Computed values

Calculations on monoclinic WAs2 (No. 12) with r²SCAN+rVV10 (remark: doubtful: it includes the strain energy of another functional's geometry) yield an E_form of -0.09 eV/atom.

With PBEsol, we obtain for tetragonal KCdBi (No. 129) (using the KMgBi cell parameters) (remark: without LO-TO splitting) a highest optical phonon frequency at Γ of 131 cm⁻¹.

Calculations on tetragonal CaCoO2 (No. 123) (under uniaxial strain of +2% in the [100] direction) with HSE06 yield a total magnetic moment per atom of 0.67 μ_B/atom.

Calculations on Zr3Si3N8 (C2) (at 12 GPa) with PBEsol yield an average volume per atom of 11.0 Å³/atom.

Calculations on Al2NP (R3m) with PBE+D3(BJ) yield a lattice parameter a of 3.442 Å, a lattice constant c of 17.36 Å, a theoretical density of 2.767 g cm⁻³, a ⟨d_NN⟩ of 2.024 Å, a shortest N nearest-neighbour distance of 1.899 Å and a maximum first-shell bond length around nitrogen of 2.053 Å.

With rigid-ion Morse (force field), we obtain for cubic BaTiO3 (Pm-3m) (-2% biaxial strain in the (111) plane) a ΔE vs. the undeformed cell of 12.79 meV/atom and a half-trace of the in-plane stress tensor (compression negative) of -8.295 GPa.

With PBE, we obtain for tetragonal InGa5Al2N8 (No. 111) (remark: doubtful: it includes the strain energy of another functional's geometry) an E_form of -0.71 eV/atom.

Calculations on Pb2SnNb3O9 (P4/mmm) (+3% shear strain between [001] and [100]) with PET-MAD-S 1.6 (machine-learned potential) yield a ΔE vs. the undeformed cell of 1.794 meV/atom and a shear stress σ_s of 1.384 GPa.

Calculations on monoclinic Cd3In2GeO8 (No. 8) (under uniaxial strain of -3% in the [100] direction) with PBE yield a harmonic mean of the directional hole effective masses of 4.147 m0.

With PBE+SOC, we obtain for rhombohedral In2Al3As5 (No. 160) (+3% isotropic strain within the (0001) plane) a CBM effective mass of 0.05 m0.

Calculations on tetragonal ScAlN2 (No. 123) (under uniaxial strain of +1% in the [100] direction) with PBEsol yield an average volume per atom of 10.0 Å³/atom.

With rVV10, we obtain for NbWS4 (P-6m2) a near-Fermi-level density of states (DOS, window half-width ≈ 0.2 eV) of 0.459 states/eV per atom, a Voigt–Reuss–Hill shear modulus of 30.41 GPa, a Young's modulus (Voigt–Reuss–Hill average) of 77.50 GPa, a C11 of 192.9 GPa, a C12 of 58.99 GPa and a C13 of 11.44 GPa.

Calculations on GeSi7 (Cm) with r2SCAN yield an average volume per atom of 20.4 Å³/atom.

With PBEsol, we obtain for MgHg3ZnTe5 (Imm2) a maximum first-shell bond length around zinc of 2.667 Å.

Calculations on PbSiGe2 (R3m) with PBEsol yield a near-Fermi-level density of states (DOS, window half-width ≈ 0.2 eV) of 0.138 states/eV per atom.

With PBE+D3(BJ), we obtain for Ta2W2S5Te3 (Cm) an E_form of -0.71 eV/atom.